Compound & Symmetry & Case & Functional & Remark & Work function [eV] \\
\hline
Mn3Ga2Al2 & - & (100)-oriented film, ca. 8 Å thick, in the ordered crystal's own setting, outermost Al sites occupied by In & PBEsol & - & 4.47 \\
TaNb3Ru4 & P4/mmm & (110) surface, 8.6 Å film & PBEsol & - & 4.70 \\
TiIrAl2 & - & (100)-oriented film, roughly 8 Å in thickness, outermost Al sites occupied by Pt & PBEsol & - & 4.76 \\
Nb2MoGa2 & P4/mbm & (101) surface, 6.2 Å film & r2SCAN & - & 3.92 \\
Ca8Mg2Rh & - & (001) film, about 13 Å thick (on the ordered crystal's own axes), with Sr for the outermost Ca & r2SCAN & - & 2.69 \\
Hf4C2SiGe & P-6m2 & (11-20)-oriented surface, 8.1 Å thick film & HSE03 & - & 3.37 \\
indium bismuthide & P4/nmm & (101)-oriented surface, 10.4 Å thick film & HSE06 & - & 4.01 \\
tellurium trioxide & - & Cl(O) in a sheet, 1 of 24 replaced & HSE06 & doubtful & 6.58 \\